Ta2N [#162], O interstitial, O2 partial pressure of 1 bar, provided no compound precipitates by r2SCAN+rVV10 on rescaled r2SCAN geometries (remark: not checked against measurements; beyond the dilute limit, so only a formal value) -> log10 of the oxygen solubility (atoms per host atom) at 100 °C 20.6, log10 of the oxygen solubility (atoms per host atom) at 400 °C 9.1, log10 of the oxygen solubility (atoms per host atom) at 800 °C 3.9
Pt [#225], O interstitial, O2 partial pressure of 1 bar, provided no compound precipitates by RPBE on rescaled r2SCAN geometries (remark: the same calculation in r2SCAN missed its lab check on heats of solution; run without spin, though r2SCAN would give the crystal moments) -> log10 of the oxygen solubility (atoms per host atom) at 100 °C -29.1, log10 of the oxygen solubility (atoms per host atom) at 400 °C -18.2, log10 of the oxygen solubility (atoms per host atom) at 800 °C -13.0